crystal; symmetry; theory; mass density [g/cm^3]; energy above the convex hull of competing phases [meV/atom]; energy of cohesion [eV/atom]
tetragonal Hg₂CdZnSe₄; I4̄; r²SCAN+rVV10; 6.88; 19; 2.41
Ca5SnSi2O8I4; P1; r²SCAN; 3.92; 26; 5.20